First-principles data

Calculations on the ordered Si0.5Sn0.5 (001) surface (Pmma) (H-capped slab of thickness 12.2 Å) with rSCAN yield an IP of 4.64 eV.
With PBEsol, we obtain for Ti2AlN MAX phase an a of 2.963 Å and a c-axis lattice parameter of 13.54 Å. In the lab, it shows a = 2.989, c = 13.614 Å (211 MAX phase).
Calculations on the InAl2Sb3 (11-20) surface (P3m1) (6.7 Å thin film) with PBE yield a surface energy per unit area of 0.47 J/m².
With PBE, we obtain for substitutional C on the P site (CP) (next to 3 Ta and 3 W) in TaWMoP3 (P3m1) (site fraction 1/12) an energy of substitution of 1.73 eV.
With SevenNet-l3i5 (machine-learned potential), we obtain for Pd5Au3 (I4/mmm) a V/N of 16.4 Å³/atom.
With PBEsol+D3(BJ), we obtain for a neutral Si vacancy (VSi) in willemite-II Si3N4 (supercell of 28 atoms) a calculated widest band gap in the vicinity of the Fermi level of 3.136 eV and a calculated occupied-unoccupied gap of 0.000 eV. Experimentally, undoped Si3N4 (amorphous) has a band gap of 5.0 eV (approximate value).
Calculations on a freestanding sheet of Bi3SbSe6 with TPSS (remark: doubtful) yield an IP of 5.76 eV.
Calculations on ordered In0.8Ga0.2Sb0.6As0.4 (Cm) with PBEsol yield a mean separation ⟨d⟩ between antimony and its 4 closest neighbors of 2.771 Å and a mean separation ⟨d⟩ between arsenic and its 4 closest neighbors of 2.634 Å.
Calculations on a neutral Hf vacancy (site 2 of 2) in Hf2TiVO8 (Pm) (24-atom cell) with PBE (remark: doubtful) yield a total spin moment ms of the cell of 1.997 Bohr magnetons.
With PBEsol, we obtain for the (110) surface of NbFeZn2 (P4/mmm) (5.8 Å film) an E_vac − EF of 4.28 eV.
Calculations on the TiNbO4 (100) surface (Cmmm) (13.2 Å thin film) with r2SCAN yield a surface energy per unit area of 0.78 J/m².
Calculations on substitutional Te on the Br site (TeBr) in PdBr2 (C2/c) (with 4.17% tellurium) with PBE+D3(BJ) yield an a of 12.69 Å, a lattice constant b of 3.927 Å, a c-axis lattice parameter of 6.597 Å, an average distance from the dopant site to its 2 nearest neighbors of 2.521 Å and a relative variation of the volume per atom of -0.099 %.
Calculations on ordered RhGe0.5Si0.5 (Pmn21) with PBE yield an a of 3.200 Å, a lattice constant b of 5.684 Å, a c-axis lattice parameter of 6.487 Å, a density ρ of 8.627 g cm⁻³, an average nearest-neighbor distance of 2.463 Å and a closest atom–atom distance of 2.440 Å.
With r2SCAN, we obtain for the NiFe (100) surface (C2/m) (16.2 Å thin film) a magnetic moment per atom of 1.75 μ_B/atom.
Calculations on the (100) surface of Zr2Si3Ge (C2) (9.0 Å film) with PBE yield an E_vac − EF of 3.93 eV.
With PBE, we obtain for substitutional Mg on the Mn site (MgMn) (site 1 of 2) in TaMn2 Laves phase (site fraction 1/24) a DOS near EF (about ±0.4 eV) of 1.289 states/eV per atom, a spin polarisation near the Fermi level of 2.51 %, a total spin moment ms of the cell of 8.489 Bohr magnetons and a maximum site-projected spin moment of 0.866 Bohr magnetons.